Simulation summary

When the etch step (*Ge)(*GeH)2Ge• + BCl3(g) → (*Ge)(*GeH)2GeCl + BCl2(g) (the dangling bond taking Cl from BCl3) on Ge(110), with one H on each top Ge atom (1.36 nm² cell) is calculated with r2SCAN+rVV10, the new Ge-Cl bond length in the product is 2.21 Å.

When the etch step (*Ge)GeCl3 + Cl2(g) → *GeCl + GeCl4(g) (Cl2 breaking the last Ge-Ge back bond; once the site has reacted with 2 Cl2) on Si₀.₅Ge₀.₅(100)-2×1 with one Cl saturating the dangling bond of each dimer atom (Ge center with initial d(Ge–Cl) = 2.17, 2.17, 2.19 Å and d(Ge–Ge) = 2.57 Å, breaking the 2.57 Å bond, cell area 1.22 nm²) is calculated with r2SCAN+rVV10 (remark: includes the strain of a crowded layer; may include the relief of strain in an etched pit; one random arrangement of the alloy), the new Ge-Cl bond length in the product is 2.28 Å.